Computed values

1. the first intermediate in the aqueous cleavage of the Si-N bond of Si(NHSiH3)3-NH2 (a cluster model of silicon nitride) by water (helped by ethylenediamine), 3 further explicit waters, etchant at 1 mol/L, associative path; at this point: adduct: B3LYP-D4/C-PCM distance between the central Si and the leaving N 1.854 Å, length of the new Si-O bond 1.865 Å, bond angle between the newly attached and departing groups 173 deg
2. first intermediate in the aqueous cleavage of the Si-N bond of Si(NH2)2(OH)-NHSiH3 (a cluster model of silicon nitride) by acid hydrolysis with H3O⁺, no further explicit waters, etchant at 1 mol/L, associative path; at this point: adduct: B3LYP-D4/C-PCM distance between the central Si and the leaving N 1.725 Å
3. the second transition state in the aqueous cleavage of the Si-N bond of Si(NHSiH3)2(OH)-NHSiH3 (a cluster model of silicon nitride) by H2SO4, 3 further explicit waters, etchant at 1 mol/L, its parts already together, associative path; at this point: H transfer: B3LYP-D4/C-PCM distance between the central Si and the leaving N 2.017 Å, imaginary frequency (absolute value) 960 cm^-1
4. second intermediate in the aqueous cleavage of the Si-N bond of SiF3-NHSiH3 (a cluster model of silicon nitride) by OH⁻ with N(CH3)4⁺, 3 further explicit waters, etchant at 1 mol/L, its parts already together, associative path; at this point: adduct: B3LYP-D4/C-PCM distance between the central Si and the leaving N 1.982 Å, length of the new Si-O bond 1.616 Å, bond angle between the newly attached and departing groups 94 deg
5. the first transition state in the aqueous cleavage of the Si-N bond of Si(CH3)3-NHSiH3 (a cluster model of SiCN) by acid hydrolysis with H3O⁺, 3 further explicit waters, etchant at 1 mol/L, associative path; at this point: Si-O forms: B3LYP-D4/C-PCM distance between the central Si and the leaving N 1.960 Å, imaginary frequency (absolute value) 59 cm^-1, interatomic distance r(Si-O) for the developing bond 2.529 Å, ∠(incoming group···central atom–leaving group) 178 deg
6. first transition state in the aqueous cleavage of the Si-N bond of Si(OH)3-NH2 (a cluster model of silicon nitride) by F⁻, 4 further explicit waters, etchant at 1 mol/L, associative path; at this point: Si-F forms: B3LYP-D4/C-PCM distance between the central Si and the leaving N 1.728 Å, imaginary frequency (absolute value) 170 cm^-1, interatomic distance r(Si-F) for the developing bond 2.233 Å, ∠(incoming group···central atom–leaving group) 81 deg
7. the first intermediate in the aqueous cleavage of the Si-N bond of Si(OH)3-NH2 (a cluster model of silicon nitride) by F⁻, 1 further explicit water, etchant at 1 mol/L, associative path; at this point: adduct: B3LYP-D4/C-PCM distance between the central Si and the leaving N 1.754 Å, length of the new Si-F bond 1.783 Å, bond angle between the newly attached and departing groups 88 deg
8. TS2 for aqueous Si–N hydrolysis of Si(CH3)(OH)2-NHSiH3 (SiCN cluster model) by H2O, 3 further explicit waters, in pure water, associative path; at this point: Si-N breaks and 2 H transfers: B3LYP-D4/C-PCM distance between the central Si and the leaving N 2.023 Å, imaginary frequency (absolute value) 928 cm^-1
9. first intermediate in the aqueous cleavage of the Si-N bond of Si(CH3)(NH2)2-NHSiH3 (a cluster model of SiCN) by water (helped by H3PO4), 3 further explicit waters, etchant at 1 mol/L, associative path; at this point: adduct: B3LYP-D4/C-PCM distance between the central Si and the leaving N 1.763 Å, length of the new Si-O bond 1.936 Å, bond angle between the newly attached and departing groups 85 deg
10. the third intermediate in the aqueous cleavage of the Si-N bond of Si(NH2)2(OH)-NHSiH3 (a cluster model of silicon nitride) by water (helped by NH4⁺), 3 further explicit waters, etchant at 1 mol/L, associative path; at this point: adduct: B3LYP-D4/C-PCM distance between the central Si and the leaving N 2.076 Å
11. 1st TS of Si-N scission in SiBN wet etching (etchant HF, water solvent, cluster model Si(OH)3-NHBH2), 3 further explicit waters, etchant at 1 mol/L, associative path; at this point: Si-F forms and H transfer: B3LYP-D4/C-PCM distance between the central Si and the leaving N 1.746 Å, imaginary frequency (absolute value) 188 cm^-1, interatomic distance r(Si-F) for the developing bond 2.191 Å, ∠(incoming group···central atom–leaving group) 81 deg
12. fourth intermediate in the aqueous cleavage of the Si-N bond of Si(NH2)2(OH)-NHSiH3 (a cluster model of silicon nitride) by HF, 3 further explicit waters, etchant at 1 mol/L, associative path; at this point: adduct: B3LYP-D4/C-PCM distance between the central Si and the leaving N 1.783 Å, length of the new Si-F bond 1.741 Å, bond angle between the newly attached and departing groups 179 deg